Computed values

formula  space group  system  method  remark  computed band gap [eV]
Zr4SnPN2  P-6m2, no. 187  -  HISS  -  0.00
TiCuSiP  P4/nmm, no. 129  -  HSE06  -  0.00
Cs2NaCdF6  Fm-3m  at 4 GPa  HSE06  doubtful: a missing or small moment may come from starting with too little spin, or none  0.00
Zr2Ge  I4/mcm  -  r2SCAN+rVV10  -  0.00